Calculated properties

CF₄ on fluorinated alpha-Al₂O₃(0001) with 15.3 bridge-bonded F per nm², associative (non-dissociative) adsorption at 0.73 nm⁻² by ωB97M-V//r2SCAN+rVV10 (remark: not checked against measurements) => adsorption energy (negative if bound) -0.19 eV
NF₂/α-cristobalite SiO₂(101), single-silanol density 4.9 nm⁻², associative (non-dissociative) adsorption at 0.61 nm⁻² by r2SCAN+rVV10 (remark: this method missed its lab check; at best metastable, as a reacted form is lower in r2SCAN+rVV10) => adsorption energy (negative if bound) -0.20 eV
tBuOH adsorbed on bare TiN(100), associative (non-dissociative) adsorption at 0.86 nm⁻² by vdW-DF2 (remark: the same calculation in r2SCAN+rVV10 missed its lab check) => adsorption energy (negative if bound) -0.77 eV
SiO adsorbed on Al-terminated θ-CuAl2(001) by rev-vdW-DF2 (remark: this method missed its lab check) => adsorption energy (negative if bound) -2.64 eV, formation energy (against H2O(g), SiH4(g) and H2(g)) -1.33 eV
adsorbed Zn(C₂H₅)₂ on Mo(110) with preadsorbed Zn at 14.3 atoms/nm², slab area 1.12 × 10⁻¹⁴ cm² per cell by optB88-vdW//rev-vdW-DF2 (remark: the same calculation in rev-vdW-DF2 missed its lab check on clean surfaces) => adsorption energy (negative if bound) -0.73 eV
N₂H₄ on the Si(100)-(2×1):Cl surface, one Cl on every dimer atom, associative (non-dissociative) adsorption at 0.85 nm⁻² by RPBE-D3//r2SCAN+rVV10 (remark: not checked against measurements) => adsorption energy (negative if bound) -0.16 eV
AlEt3 adsorbed on Ru(0001), with a quarter layer of O in hcp hollows (2×2), associative (non-dissociative) adsorption at 0.99 nm⁻² by rev-vdW-DF2 (remark: not checked against measurements; counts from the monomer, though the vapour can be largely dimers) => adsorption energy (negative if bound) -2.15 eV
AlMe2Cl adsorbed on bare monoclinic HfO2(-111), coverage 0.76 per nm², intact by ωB97M-V//r2SCAN+rVV10 (remark: not checked against measurements; counts from the monomer, though the vapour can be largely dimers) => adsorption energy (negative if bound) -3.00 eV
atomic N adsorbed on Si0.5Ge0.5(100)-(2×1), with one Cl on each dimer atom, coverage of 0.82 × 10¹⁴ cm⁻² by ωB97M-V//r2SCAN+rVV10 (remark: not checked against measurements; one random arrangement of the alloy; a bond of the surface opens) => adsorption energy (negative if bound) -4.56 eV, adsorption energy (against half a free N2 molecule) 0.45 eV
SiH₃CH₃ adsorbed at the (011) face of PtSi with Si termination (axis convention b < a < c) by rev-vdW-DF2 (remark: this method missed its lab check) => adsorption energy (negative if bound) -0.30 eV, formation energy (against CH4(g), SiH4(g) and H2(g)) -0.06 eV
adsorbed BCl₃ on W(110) by RPBE//rev-vdW-DF2 (remark: the same calculation in rev-vdW-DF2 missed its lab check) => adsorption energy (negative if bound) -0.90 eV, formation energy (against HCl(g), BH3(g) and H2(g)) -3.03 eV
SiCl₃F adsorbate on the Si termination of hexagonal MoSi₂(10-11) by optB88-vdW//rev-vdW-DF2 (remark: the same calculation in rev-vdW-DF2 missed its lab check) => adsorption energy (negative if bound) -0.52 eV, formation energy (against HF(g), SiH4(g), HCl(g) and H2(g)) -4.28 eV
AlMe3 adsorbed on β-Si3N4(0001) with 6.0 Cl and 6.0 NH per nm², associative (non-dissociative) adsorption at 0.67 nm⁻² by RPA@PBEsol//r2SCAN+rVV10 (remark: not checked against measurements; counts from the monomer, though the vapour can be largely dimers; at best metastable, as a reacted form is lower in r2SCAN+rVV10) => adsorption energy (negative if bound) -0.28 eV
H2O adsorbed on Si-terminated TaSi2(10-12) by r2SCAN+rVV10//rev-vdW-DF2 (remark: the same calculation in rev-vdW-DF2 missed its lab check) => adsorption energy (negative if bound) -0.53 eV
EtOH adsorbed on hydroxylated rutile SnO2(110), with 4.7 terminal OH and 4.7 bridging OH per nm², associative (non-dissociative) adsorption at 0.78 nm⁻² by HSE06-D3//r2SCAN+rVV10 (remark: not checked against measurements; depends on the slab's thickness) => adsorption energy (negative if bound) -0.76 eV
InCp adsorbed on bare β-Ga2O3(010), associative (non-dissociative) adsorption at 0.73 nm⁻² by r2SCAN+rVV10 (remark: not checked against measurements; partly dissociated, with a bond stretched by over 18%; the surface is metastable, as it has a lower form) => adsorption energy (negative if bound) -2.45 eV
TiCl₄ on hydroxylated bixbyite In₂O₃(111) with 3.4 bridging OH per nm², associative (non-dissociative) adsorption at 0.56 nm⁻² by ωB97M-V//r2SCAN+rVV10 (remark: not checked against measurements; a bond of the surface opens) => adsorption energy (negative if bound) -2.99 eV